LDA gives MgCuAsBr in P4/mmm (remark: without LO-TO splitting) a highest zone-center phonon of 279 cm-1. GGA-PBEsol predicts that CsKWF6 in I-4m2 (remark: doubtful) has a density of states within about 0.4 eV of the Fermi level of 0.845 states/eV per atom. PET-OMat-S (machine-learned potential) gives Li2TaSbO6 in R-3 a volume of 11 Å³/atom. PET-OMat-S+D3(BJ) (machine-learned potential) predicts that Bi₄AsTe₄I in C2/m, No. 12 has a volume of 33 Å³/atom.